DFT results

1. a-SiO2 (4.1 OH/nm²), reaction O-H* + Ru(tmm)(CO)3 → O-Ru(CO)3(tmm·H)* (Ru(tmm)(CO)3 = tricarbonyl(trimethylenemethane)ruthenium) at a full inhibitor layer of 2,2,6,6-tetramethyl-3,5-heptanedione (enol) (bound by Hthd + OH* → C11H19O2* + H2O; 1.4 per nm²), 1.45 nm² supercell: r²SCAN+rVV10 (remark: an unconfirmed saddle; one patch of a glass that a learned potential made; the reference layer relaxed to a lower form; the slab has a lower form) Bader charge of the reacting O atom at the transition state -1.51 e, Bader charge of the reacting H atom at the transition state 0.20 e, Bader charge of the reacting Ru atom at the transition state 0.97 e, Bader charge of the reacting C atom at the transition state -0.17 e
2. a-HfO2 (6.7 OH/nm²), reaction O-H* + Hf(MeCp)2Me(OMe) → O-Hf(MeCp)2(OMe)* + CH4 (Hf(MeCp)2Me(OMe) = methoxo(methyl)bis(methylcyclopentadienyl)hafnium) at a full inhibitor layer of acetylacetone (enol) (bound by Hacac + OH* → C5H7O2* + H2O; 3.3 per nm²), less one molecule per cell,, 1.19 nm² supercell: r²SCAN+rVV10 (remark: an unconfirmed saddle; one patch of a glass that a learned potential made) Bader charge of the reacting O atom at the transition state -1.30 e, Bader charge of the reacting H atom at the transition state 0.50 e, Bader charge of the reacting Hf atom at the transition state 2.38 e, Bader charge of the reacting C atom at the transition state -0.44 e
3. a-Al2O3 (7.2 OH/nm²), reaction [CHO2]* + Mo(CO)6 → [CHO2]Mo(CO)5* + CO at a full inhibitor layer of HCOOH (bound by HCOOH + OH* → CHO2* + H2O; 4.5 per nm²), less one molecule per cell,, 1.11 nm² supercell: r²SCAN+rVV10 (remark: an unconfirmed saddle; one patch of a glass that a learned potential made; the slab has a lower form) Bader charge of the reacting O atom at the transition state -1.24 e, Bader charge of the reacting Mo atom at the transition state 1.53 e, Bader charge of the reacting C atom at the transition state 1.16 e